La₂Rh (P3̄m1) by DFT-PBEsol → Debye temperature (elastic) 143.6 K
Ba₂CaF₆ (Immm) by DFT-PBEsol → Debye temperature (elastic) 299.0 K
In3NP2 (Imm2) by DFT-r2SCAN → Debye temperature (elastic) 320.9 K
ordered InAs₀.₂Sb₀.₈ (Imm2) by PET-OMAD-S+D3(BJ) (machine-learned potential) → Debye temperature (elastic) 198.9 K
Lu₂OSeF₂ (R3̄m) by DFT-PBEsol → Debye temperature (elastic) 344.2 K
ZnLaYAl (F4̄3m) by DFT-PBEsol → Debye temperature (elastic) 283.4 K
Li₂CuBiS₄ (I4̄2m) by DFT-PBEsol → Debye temperature (elastic) 217.9 K
LuRuZn₂ (I4/mmm) by DFT-PBEsol → Debye temperature (elastic) 269.4 K
V₂Nb₂CN₃ (Amm2) by DFT-PBEsol → Debye temperature (elastic) 819.4 K
Zr₄C₃O (Cmmm) by DFT-PBEsol → Debye temperature (elastic) 689.4 K
RuPt₂Li (P4/mmm) by DFT-PBEsol → Debye temperature (elastic) 344.7 K
LuYO₃ (P2₁/m) by DFT-HSE06 → Debye temperature (elastic) 306.0 K